Calculated properties

AlF3/α-AlF3(01-12) with one AlF3 unit added, reaction Al* + 3 F* + 3 CF3COOH(g) → Al(CF3COO)3(g) + 3 HF(g) at the added Al atom (originally bonded to 5 F), 1.92 nm² cell
functional: rev-vdW-DF2//r2SCAN+rVV10
remark: r2SCAN+rVV10 missed its lab check on which materials etch
energy of the overall reaction per atom removed: 2.97 eV

crystalline SnF4 (I4/mmm), etch reaction SnF4(s) + 4 NH3(g) → Sn(NH2)4(g) + 4 HF(g)
functional: rev-vdW-DF2//r2SCAN+rVV10
remark: only r2SCAN+rVV10 has a lab check's verdict
energy of the overall reaction per atom removed: 3.54 eV